MgO, Sn interstitial migration, path: the lowest for long-range travel, charge +2
functional: PBEsol
remark: not checked against measurements
minimum eigenvalue of ΔP_ij = P_ij(saddle) − ⟨P_ij(ground state)⟩, averaged over orientations, P being the elastic dipole tensor (positive for expansion): -5.6 eV
middle eigenvalue of ΔP = P_saddle − ⟨P_ground state⟩, with ⟨ ⟩ the average over orientations (positive for lattice expansion): 5.0 eV
largest eigenvalue of ΔP_ij = P_ij(saddle) − ⟨P_ij(ground state)⟩ averaged over orientations (positive for lattice expansion): 15.6 eV